DFT results

Q: What does r2SCAN give for an O atom (bonded to 3 Zn; 2.99 Å from the defect) at an O vacancy (charge +2; the missing O was bonded to 1 In, 1 Ga and 1 Zn; nearest metals In at 2.2 Å, Zn at 2.7 Å, Ga at 2.8 Å, Zn at 3.0 Å and Zn at 3.2 Å) in InGaZnO₄ (amorphous, low density, 5.24 g/cm³) (remark: not checked against measurements; a learned potential made the glass; without the cell's charged background, about 0.2 eV higher per unit of positive charge; with the core hole its sign may differ)?
A: The initial-state O 1s core-level shift (CLS) from the mean O binding energy in the defect-free film is -0.41 eV and the O 1s binding energy shift in the initial-state approximation, relative to the same atom without the defect is 0.02 eV.